Simulation summary

At the HISS level, a Si dangling bond (backed by one Ge, one O and one Si) with added NH2 near the interface of HfO2/SiO2 on Si0.5Ge0.5(001) strained to Si (0.6 Å into the Si0.5Ge0.5 from interface 1, its upper (001) face against SiO2) (remark: one site in one model; shallow levels aren't counted; a lower structure may be missing) shows a stable charge across the gap of Si0.5Ge0.5 of 0.00 e.
According to TASK, a regular Si-Si bond near the interface of SiO2 on relaxed Si0.5Ge0.5(001) (0.5 Å into the Si0.5Ge0.5 from interface 1, at a site bonded to 1 Ge + 1 O + 2 Si) (remark: one site in one model; shallow levels aren't counted) has a stable charge across the gap of Si0.5Ge0.5 of 0.00 e.